| Formula | Space group | Case | Method | Remark | Result |
|---|---|---|---|---|---|
| trigonal Cl<sub>2</sub>CsRb | P-3m1, no. 164 | +1% biaxial strain in the (0001) plane | GW (G0W0 from PBE) | - | calculated band gap 7.61 eV |
| beta-tin nitride | - | -2% biaxial strain in the (11-20) plane | GGA-PBE | - | energy relative to the unstrained cell 7.453 meV/atom; mean in-plane stress, positive in tension -3.406 GPa |
| trigonal MgS<sub>2</sub>Se<sub>2</sub>Zn<sub>3</sub> | P3m1, no. 156 | +3% uniaxial strain along [1-100], other dimensions held | GGA-PBEsol | - | mean distance to the nearest neighbour 2.410 Å; shortest distance from S to its first shell of neighbours 2.340 Å; longest distance from S to its first shell of neighbours 2.468 Å |
| monoclinic Ge<sub>2</sub>HfO<sub>8</sub>Zr | P2, no. 3 | - | MACE-MPA-0 (machine-learned potential) | without LO-TO splitting | highest zone-center phonon 782 cm-1 |